{"compound": "a single Mn adatom on Mo(110) under 1.5% of biaxial compression", "method": "r2SCAN+rVV10", "shortest distance to an Mo atom at the most stable adsorption site [angstrom]": 2.62, "Δz from the clean surface's topmost atom, at the most stable binding site [angstrom]": 2.08, "Bader charge at the most stable site [e]": 0.25, "abs(μ_spin) on the adatom (Hirshfeld, lowest site) [μ_B]": 4.39}